Zr at the (11-24)[1-100] symmetric tilt grain boundary in hcp Ru, one solute atom per 0.65 nm² by PBEsol (remark: the same calculation in r2SCAN missed its lab check) => segregation energy from a substitutional site in bulk Ru (negative if bound) (most stable site) -1.20 eV